Computed values

## otherwise H-covered Si(110), band of the bend of GeH bonded to Ge and two Si (2 modes per cell) at the reacting site before the step Cl* + H* → HCl(g) (at two bonded surface atoms (Ge-Cl and Ge-H)), 1.3 nm² cell
DFT-PBEsol results
remark: not checked against measurements
I_IR per cell (E ⊥ surface): 0.8 km/mol

## amorphous SiO2 with 4.1 OH per nm², band of the O-H stretch of hydrogen-bonded OH bonded to Si (the higher in wavenumber of 2 such; one mode per cell) at the reacting site before the step O-H* + SiH3(NiPr2) → O-SiH3* + HNiPr2, 1.5 nm² cell
r2SCAN+rVV10 results
remark: not checked against measurements; one small patch, and a learned potential made the glass
I_IR per cell (E ⊥ surface): 0.2 km/mol

## β-Si3N4(0001) with 6.0 NH2 and 6.0 NH per nm², band of the bend of CH bonded to two C and Hf (the 5th highest in wavenumber of 5 such; 3 modes per cell) at the reacting site after the step N-H* + HfCp(NMe2)3 → N-Hf(C5H5)(NMe2)2* + HNMe2, 1.5 nm² cell
r2SCAN+rVV10 results
remark: not checked against measurements; the product may have lower forms
I_IR per cell (E ⊥ surface): 26 km/mol